Computed values

We ran optB88-vdW on rev-vdW-DF2 geometries on an ordered monolayer of the carboxylic acid C3H6O2 (R-COOH → RCOO* + ½ H2, R = ethyl) on clean Cu(111) single-crystal surface (5.21 molecules per nm², 2 per cell) (remark: not checked against measurements) and found that its reaction energy per molecule (from the uncoated surface and the gas, negative if favourable) is -0.88 eV.
We ran r2SCAN+rVV10 on rev-vdW-DF2 geometries on an ordered monolayer of the silanetriol C12H25F3O3Si (O-H* + R-Si(OH)3 → O-Si(OH)2R* + H2O, R = 12,12,12-trifluorododecyl) on hydroxylated (0001) surface of α-Al2O3 with a bridging OH coverage of 15.3 per nm² (3.41 molecules per nm², 2 per cell) (remark: not checked against measurements; the silanes aren't cross-linked) and found that its reaction energy per molecule (from the uncoated surface and the gas, negative if favourable) is -1.45 eV.
We ran optB88-vdW on rev-vdW-DF2 geometries on an ordered monolayer of the phosphonic acid C4H11O3P (R-PO(OH)2 → RPO3H* + ½ H2, R = butyl) on clean Mo(110) single-crystal surface (3.58 molecules per nm², 1 per cell) (remark: not checked against measurements) and found that its reaction energy per molecule (from the uncoated surface and the gas, negative if favourable) is -3.19 eV.
When an ordered monolayer of the thiol C12H10S (R-SH → RS* + H*, R = biphenyl-4-yl, H* on a surface anion) on bare (001)-oriented monoclinic HfO2 surface (2.53 molecules per nm², 2 per cell) is calculated with rev-vdW-DF2 (remark: not checked against measurements; includes a rearrangement of the surface), the reaction energy per molecule (from the uncoated surface and the gas, negative if favourable) is -2.22 eV and the reaction energy per area (from the uncoated surface and the gas, negative if favourable) is -5.6 eV/nm².